Calculated properties

Q: What does HSE06 hybrid DFT give for Hf6Co4Cu5Au (space group Amm2) (at 8 GPa)?
A: The volume is 15.0 Å³/atom.

Q: What does GGA-PBEsol give for antifluorite K2IrBr6?
A: The Poisson's ratio (Hill average) is 0.360.

Q: What does MS-B86bl give for Ba2AuN (space group R3m)?
A: The hole mass (harmonic mean over directions) is 1.342 m_e and the energy relative to the R-3m structure is 2.01 meV/atom.

Q: What does MACE-MPA-0 (machine-learned potential) give for Sc3CuGa3Ge2 (space group No. 189)?
A: The lowest optical phonon at the zone centre (negative if imaginary) is 93.22 cm⁻¹.

Q: What does HSE06+D3 give for SnF4 (space group No. 15) (remark: without LO-TO splitting)?
A: The highest zone-center phonon is 554 cm-1.

Task: estimate the r2SCAN meta-GGA result for ordered HgS0.4Se0.4Te0.2 (space group No. 12) (using the Pb5S2Se2Te cell parameters).
Answer: mean distance from the Hg site to its 6 nearest neighbours 3.098 Å

Task: estimate the r2SCAN meta-GGA result for Ca4Rh2Au2CN (space group No. 139).
Answer: density of states within about 0.2 eV of the Fermi level 0.257 states/eV per atom, shear modulus (Hill average) 42.20 GPa, Young's modulus (Hill average) 108.3 GPa, elastic constant C11 111.1 GPa, elastic constant C12 51.83 GPa and elastic constant C13 41.52 GPa

Task: estimate the r2SCAN meta-GGA result for Y2Mo2C3 (space group No. 12).
Answer: density of states within about 0.2 eV of the Fermi level 0.276 states/eV per atom